Simulation summary

Within SevenNet-l3i5 (machine-learned potential), ZnSiS<sub>3</sub> (R-3) is found to have an elastic stiffness coefficient c<sub>44</sub> of 1.62 GPa and a Poisson's ratio (Voigt–Reuss–Hill average) of 0.301.

Ba<sub>2</sub>AuP (Fm-3m) (+1.5% biaxial strain in the (111) plane) was studied in GGA-PBEsol (remark: doubtful), where its low-frequency dielectric constant equals 39.